How well do first-principles methods describe zinc-blende MgSe?

Band gap
- experiment: 4.0 eV (zincblende)
- experiment: 4.05 eV (zinc blende, 300 K)
- calculated, evGW0@r2SCAN: 4.47 eV
- calculated, mBJ: 4.04 eV
- calculated, GW (G0W0 from r2SCAN): 4.49 eV
- calculated, GW (G0W0 from PBE): 4.06 eV
- calculated, PBE: 2.54 eV
- calculated, PBEsol: 2.52 eV
- calculated, r2SCAN+rVV10: 3.31 eV
- calculated, HSE06: 3.64 eV
- calculated, LDA: 2.53 eV
- calculated, GW (G0W0 from PBEsol): 4.05 eV
- calculated, PW91: 2.65 eV
- calculated, PBE0: 4.27 eV
- calculated, vdW-DF3-opt1: 2.55 eV
- calculated, r2SCAN: 3.34 eV